Within r2SCAN+U (on a learned potential's structures, which DFT didn't relax again where its forces were small, with any size correction from that potential's own relaxations), Bi2Fe4O9 in Pbam (remark: here with no correction for the supercell's size) is found to have an E_m(V_O) along the lowest-barrier path of 1.29 eV.

MoSc₆O₁₂ in R3̄ (ion: O, by: vacancy, directions: 1) was studied in r2SCAN (on a learned potential's structures, which DFT didn't relax again where its forces were small, with any size correction from that potential's own relaxations), where its E_m(V_O) along the lowest-barrier path equals 0.90 eV.

ZrSn2O4 in P21/c (ion: O, by: vacancy, directions: 1) was studied in r2SCAN+rVV10 (on a learned potential's structures, which DFT didn't relax again where its forces were small, with any size correction from that potential's own relaxations), where its E_m(V_O) along the lowest-barrier path equals 0.33 eV.

Within r2SCAN (on a learned potential's structures, which DFT didn't relax again where its forces were small, with any size correction from that potential's own relaxations), rock salt ytterbium monoxide is found to have an E_m(V_O) along the lowest-barrier path of 2.74 eV.

HgBi₂O₄ in P2₁/c (ion: O, by: vacancy, directions: 1) was studied in r2SCAN+rVV10 (on a learned potential's structures, which DFT didn't relax again where its forces were small, with any size correction from that potential's own relaxations), where its E_m(V_O) along the lowest-barrier path equals 0.07 eV.

PbCuO2 in Imma (ion: O, by: vacancy, directions: 1) was studied in r2SCAN+U (on a learned potential's structures, which DFT didn't relax again where its forces were small, with any size correction from that potential's own relaxations) (remark: here with no correction for the supercell's size), where its E_m(V_O) along the lowest-barrier path equals 0.90 eV.

Within r2SCAN+U (on a learned potential's structures, which DFT didn't relax again where its forces were small, with any size correction from that potential's own relaxations), Mg₁₆Cu₃O₁₉ in R3̄ (remark: here with no correction for the supercell's size) is found to have an E_m(V_O) along the lowest-barrier path of 2.65 eV.

IrMg₃O₆ in Ia3̄ (ion: O, by: vacancy, directions: 1) was studied in r2SCAN (on a learned potential's structures, which DFT didn't relax again where its forces were small, with any size correction from that potential's own relaxations) (remark: here with no correction for the supercell's size), where its E_m(V_O) along the lowest-barrier path equals 1.31 eV.